{"formula": "Ag2FeGeSe4", "sg": "Pmn21", "xc": "SevenNet-0 (machine-learned potential)", "remark": "not the ground state", "minimum optical phonon frequency ω_min at the Γ point (imaginary modes negative) [cm^-1]": 30.67}
{"formula": "SrMg2Cu2", "sg": "I4/mmm, No. 139", "xc": "PET-OMat-S (machine-learned potential)", "minimum optical phonon frequency ω_min at the Γ point (imaginary modes negative) [cm^-1]": 104.0}